First-principles data

CaIn2Si2 (P4mm); PBE (remark: doubtful: it includes the strain energy of another functional's geometry); formation energy 0.06 eV atom⁻¹
SnSi2S5O (P1); PBE+D3; formation energy -0.94 eV atom⁻¹
La2Br5Cl (Pm); PBE (remark: doubtful: it includes the strain energy of another functional's geometry); formation energy -2.17 eV atom⁻¹
Re4S3Se2Te3 (Cm); PBE+D3(BJ); formation energy -0.19 eV atom⁻¹